First-principles data

| Formula | System | Functional | Remark | Minimum bond distance r_min(C–F) [Å] | Longest C-F bond distance [Å] | Interatomic distance between bonded C atoms [Å] | Interatomic distance of the C-O bond (adsorbate to substrate) [Å] | Vertical distance above the highest heavy atom of the adsorbate-free surface [Å] |
|---|---|---|---|---|---|---|---|---|
| clean (1̄11) face of HfO₂ in the monoclinic phase | C atom (bonded to 2 F and C, and to O of the surface) of intact adsorbed hexafluorobutadiene, at a coverage of 0.76/nm² | r2SCAN+rVV10 | at best metastable, as a reacted form is lower | 1.36 | 1.37 | 1.52 | 1.35 | 1.4 |